{"formula": "CuBaSeF", "sg": "P4/nmm", "case": "vacancy on the selenium sublattice", "xc": "DD-RSH-CAM", "(2+/0) defect level above the top of the valence band [eV]": 1.27, "(2+/0) defect level below the bottom of the conduction band [eV]": 2.14, "(0/1−) defect level above the top of the valence band [eV]": 2.81, "(0/1−) defect level below the bottom of the conduction band [eV]": 0.61, "(1−/2−) defect level above the top of the valence band [eV]": 3.18, "(1−/2−) defect level below the bottom of the conduction band [eV]": 0.23}
{"formula": "Ga₃PtNb₂ (0001)", "sg": "P6₃/mmc", "case": "top layer half a plane of Ga, then Nb", "xc": "r2SCAN", "surface energy γ [J m⁻²]": 2.01}